HfTiN2S (No. 107) by SevenNet-0 (machine-learned potential) -> frequency of the highest optical mode at Γ in the computed cell 735.2 1/cm
AgI (Fm-3m) by GGA-PBEsol -> frequency of the highest optical mode at Γ in the computed cell 109.4 1/cm
ZrSeHCl (No. 160) by rVV10 -> frequency of the highest optical mode at Γ in the computed cell 1260 1/cm
MgRhN (No. 123) by SevenNet-l3i5 (machine-learned potential) -> frequency of the highest optical mode at Γ in the computed cell 532.9 1/cm
Zr2Ag2AlGa (No. 187) by SevenNet-l3i5 (machine-learned potential) -> frequency of the highest optical mode at Γ in the computed cell 286.6 1/cm
Pb3SSe2 (C2/m) by HSE -> frequency of the highest optical mode at Γ in the computed cell 203.6 1/cm
Ba2Sr2CaO5 (Cm) by r2SCAN+D3(BJ) -> frequency of the highest optical mode at Γ in the computed cell 370.1 1/cm
FrAuS (No. 63) by r²SCAN -> frequency of the highest optical mode at Γ in the computed cell 336.1 1/cm